[r2SCAN-D4//ωB97X-D3(BJ)] gaseous WS⁻, quartet, anion of: tungsten monosulfide (remark: a ground state's spin is unsure): relative electronic energy of the sextet (quartet = 0) = -0.14 eV
[rev-vdW-DF2] bimolecular surface step from Al(N(CH3)2)2* + TiI4* to Al(N(CH3)2)2I* + TiI3* on Al3Ti(110) terminated by Al atoms (remark: this method puts whole depositions too far uphill): reaction energy with each species adsorbed separately = -0.25 eV
[rev-vdW-DF2//r2SCAN+rVV10] Cu (111), bare, reaction Hf(NEtMe)4 → C12H31HfN4* + H* (by C-H scission; Hf(NEtMe)4 = tetrakis(ethylmethylamido)hafnium) at a full inhibitor layer of 3-hexyne (bound by hexyne → C6H9* + ½ H2; 2.7 per nm²), 1.48 nm² cell (remark: not checked against measurements; a product has no bond to the surface, and might desorb; the inhibitors move aside, over an unknown barrier): ΔE_r for forming the adsorbed products from the non-interacting reactants = 0.76 eV
[PBE0-D3(BJ)] gas-phase reaction Se(iBu)2 → SeH(iBu) + Me2C=CH2 (remark: not checked against measurements): one-step activation enthalpy at 298 K = 266.9 kJ mol⁻¹, entropy of activation at 298 K and 1 bar (one step) = 19 J/(mol K)
[HSE06] an O vacancy with added F near the interface of amorphous HfO2 on amorphous In3GaZn2O8, 2.9 Å into the amorphous In3GaZn2O8 from interface 1 (remark: one site in one model; includes a wider rearrangement of the stack; a lower structure may be missing; not checked against measurements): binding energy (positive if bound) relative to interstitial F 5.4 Å into the amorphous In3GaZn2O8, Fermi level at the VBM of amorphous In3GaZn2O8 = -0.87 eV, energy to release F to an interstitial site 5.4 Å into amorphous In3GaZn2O8, Fermi level at mid-gap of amorphous In3GaZn2O8 = 1.40 eV, E_b (positive if bound) vs. interstitial F 5.4 Å into amorphous In3GaZn2O8, E_F at the conduction band minimum of amorphous In3GaZn2O8 = 1.92 eV
[r2SCAN+rVV10//rev-vdW-DF2] SiH* dissociation into H* and Si* on O-covered Mo(110) (10.7 O atoms nm⁻²), 1.12 nm² cell (remark: not checked against measurements; the layer rearranges into a lower form than its reference; the layer has a lower arrangement that the search missed): reaction energy with each species adsorbed separately = 0.12 eV
[ωB97M-V/SMD//B3LYP-D4] the aqueous cleavage of the Ga-Sb bond of GaCl2(H2O)-SbH2 (a cluster model of GaSb) by acid hydrolysis with H3O⁺, 3 further explicit waters, etchant at 1 mol/L, hydrolysis (remark: this method missed its lab check; the metal has fewer neighbors than in many solids, so may react far more easily than its film; the metal may hold too few waters; ωB97M-V's barriers on metals are below measured ones): electronic part (gas phase) of the Gibbs activation barrier at 25 °C = 32.1 kJ mol⁻¹, solvation part of ΔG_act (continuum model, T = 25 °C) = 3.2 kJ mol⁻¹, zero-point energy contribution to the Gibbs free energy of activation at 25 °C = -2.8 kJ mol⁻¹, thermal enthalpy term in the activation free energy at 25 °C = -3.8 kJ mol⁻¹, contribution of the entropy of activation to ΔG‡ at 25 °C (−TΔS‡) = 62.1 kJ mol⁻¹
[r2SCAN+rVV10] OSG network (SiCOH) of composition Si32C16O48H32 whose bridging units are 25% CH2, reaction Si-O + H2 → Si-H + H-O of one molecule with one Si-O bond, at one 1.63 Å bond picked as typical, with the attacked Si bonded to 4 O, and the leaving O to 2 Si at an angle of 144° to the bond, with the molecule beside it, before it reacts (remark: the glass is a bond-switching model): Si(attacked)–O(leaving) distance = 1.62 angstrom, Si(attacked)–H(attacking, from the molecule) distance = 3.99 angstrom, distance between the attacking H of the molecule and the transferred H = 0.75 angstrom, distance between the leaving O and the transferred H = 2.97 angstrom